Q: What does rVV10 give for monoclinic BiSb3Se4Te2 [Cm]?
A: The mean atomic volume is 30.6 Å³ per atom.